Computed values

Compound, Case, Method, Remark, Activation barrier (from the adsorbed state) [eV], Transition-state energy (relative to the separated reactants) [eV], Reverse barrier [eV], Overall barrier (largest rise from any state to a later one) [eV]
α-cristobalite SiO2(101) terminated by 4.9 non-geminal single silanol groups per nm², "reaction O-GeH3* + O3 → O-GeH2(OOOH)* (oxidant's insertion; following O-H* + Ge2H6 → O-GeH3* + GeH4; the grafted Ge is bonded to one O of the surface; GeH3 = germyl), 1.63 nm² simulation cell", RPBE//r²SCAN+rVV10, not checked against measurements; one determinant describes ozone poorly, 0.27, 0.31, 2.55, 0.31